| formula | space group | system | functional | remark | result |
|---|---|---|---|---|---|
| RuSi (ruthenium monosilicide) | Pm3̄m | La diffusion via vacancies, on Ru's site, paired with a vacancy of Ru, rich limits set by the pure elements or spontaneous vacancies, ignoring other compounds | r2SCAN | this method missed its lab check; an upper bound; diffusion in real samples may be far faster | diffusion activation energy at the equilibrium vacancy concentration under Ru-rich conditions 3.00 eV; diffusion activation energy at the equilibrium vacancy concentration under Si-rich conditions 2.73 eV |
| GaP (gallium phosphide) | - | Hf at the Ga position, charge 0, spin 1/2, about D2 symmetry, nucleus: P with 4 Ga at 2.35 to 2.36 Å, 5.97 Å from the atom with the most spin, mean of 4 alike | DD-PBE0 on HSE06 geometries | the isotropic part lacks core polarization | ³¹P Fermi contact hyperfine constant 7.48 MHz; ³¹P dipolar HFC A_dip (A∥ = A_iso + 2A_dip) 0.77 MHz |
| amorphous oxide of In and Ga in the atomic ratio 2:1 | - | Ga atom (neighbours O at 1.87, 1.90, 1.93 and 2.06 Å; H at 1.75 Å; nearest metal In at 3.17 Å; 1.75 Å from the defect) at an O vacancy holding two H (charge +2; as one H on metal and a hydroxyl; the missing O was bonded to 1 In and 2 Ga; nearest metals Ga at 1.8 Å, Ga at 2.0 Å, In at 2.6 Å, In at 3.3 Å and In at 3.3 Å) | r2SCAN | not checked against measurements; a learned potential made the glass; includes a lasting rearrangement of the glass; without the cell's charged background, about 0.2 eV higher per unit of positive charge; with the core hole its sign may differ | initial-state ΔBE(Ga 1s) vs. the Ga mean in the defect-free film 0.18 eV; defect-induced initial-state shift in the Ga 1s binding energy of the same atom 0.52 eV |
| protonolysis reaction InHCl₂(g) + H₂(g) → InH₂Cl(g) + HCl(g) | - | - | transition-state theory with Eckart tunneling on PBE0-D3(BJ)//ωB97X-D3(BJ) | the same calculation in ωB97M-V missed its lab check on rates | log₁₀ of the rate coefficient in cm³ molecule⁻¹ s⁻¹ at 100 °C in the high-pressure limit -27.3; log₁₀ of the rate coefficient in cm³ molecule⁻¹ s⁻¹ at 200 °C in the high-pressure limit -24.0; log₁₀ of the rate coefficient in cm³ molecule⁻¹ s⁻¹ at 300 °C in the high-pressure limit -21.8; log₁₀ of the rate coefficient in cm³ molecule⁻¹ s⁻¹ at 400 °C in the high-pressure limit -20.3 |